crystal; space group; method; bulk modulus K [GPa]
Sr5Au4Ge; P4/mmm; MACE-MPA-0 (machine-learned potential); 34
Ag4CdHgBr8; Amm2; GFN1-xTB (tight binding); 9
Fe3Co3Ni2; R-3m; MACE-MPA-0 (machine-learned potential); 162
LaAgInGa; F-43m; GGA-PBEsol; 69
CoNiAg14; Cmmm; GGA-PBEsol; 126
Mg2PdAl; P6_3/mmc; PET-MAD-S 1.6 (machine-learned potential); 81
Zr3PtRhPdAlIn2; Pm; MACE-MPA-0 (machine-learned potential); 116
TiSn2TaS8; P2/m; rVV10; 38
Mn5Si; P-62m; GGA-PBEsol; 294
Sr3PbTe4; P4/mmm; GGA-PBEsol; 38
Cs4BeP2; R-3m; GGA-PBEsol; 16
La4RuCu3; Pmm2; GGA-PBEsol; 58
Y5InAl4; P4/mmm; GGA-PBEsol; 68
Ta2Nb; P-3m1; GGA-PBEsol; 200
AgGaP2S6; C2; MACE-MPA-0+D3(BJ) (machine-learned potential); 35
MgZnCdS2Se; Cc; PET-MAD-S 1.6 (machine-learned potential); 60